DFT results

low-density non-crystalline InGaZnO4 (mass density 5.53 g/cm³), O atom (bonded to 1 Ga and 2 Zn; 2.64 Å from the defect) at an O vacancy holding one H (charge -1; as H on metal; the missing O was bonded to 1 In and 2 Ga; nearest metals Ga at 1.6 Å, In at 2.1 Å, Ga at 2.5 Å, Zn at 3.4 Å and In at 3.5 Å) | LAK on r²SCAN geometries (remark: such values missed their lab check; a learned potential made the glass; metals trap two of the electrons, and in HSE06 such forms are almost never as stable as charge +1; includes a lasting rearrangement of the glass) | NQCC C_Q for ¹⁷O 5.03 MHz